- (1 0 1) tetragonal CaSc₄Zn₅ surface in P4/mmm, 9.9 Å film: LDA near-Fermi-level density of states (DOS, window half-width ≈ 0.2 eV) 1.089 states/eV per atom
- orthorhombic TaIrSi in Pnma, neutral missing Ta atom, 24-atom cell, from the pure elements: PBEsol defect formation enthalpy ΔH_f 3.12 eV